At the PBE+D3(BJ) level, InSb3Se3Te3 (Pm) shows a formation energy of -0.23 eV per atom.
Measurements on YCl3 (γ) find a formation enthalpy of -982 kJ/mol (298 K). According to GGA-PBE, yttrium trichloride (P6₃/m) (remark: doubtful: it includes the strain energy of another functional's geometry) has a formation energy of -2.28 eV per atom.